Simulation summary

r2SCAN meta-GGA predicts that the interfacial fluorine interstitial in coincidence-matched CoSi2(111)/3C-SiC(111) with Si termination on both slabs (one solute atom per 1.10 nm², matched at 9:13 surface cells, rotated by 13.9°, SiC strained by 1.5% and 1.5%) (remark: not checked against measurements; an idealized interface, with no sites tried inside the SiC) has a segregation energy from its most stable form, which pushes one Co off its site into an interstice, in bulk CoSi2 (negative if bound) (most stable site) of -1.97 eV.